| Compound | System | Method | Remark | Activation energy from the adsorbed reactant [eV] |
|---|---|---|---|---|
| C2H5(ads) → CH3(ads) + CH2(ads) on Mo(321) | - | RPBE//rev-vdW-DF2 | - | 1.49 |
| reaction Ru(tmm)(CO)3* → Ru(CH2C(CH)CH2)(CO)3* + H* on Ru(0001) precovered with 10.1 H per nm² | 1.59 nm² cell, tmm: trimethylenemethane | r2SCAN+rVV10//rev-vdW-DF2 | the same calculation in rev-vdW-DF2 missed its lab check on clean surfaces' barriers; an adsorbed state may be short-lived; the search may have missed a lower arrangement of the layer | 0.25 |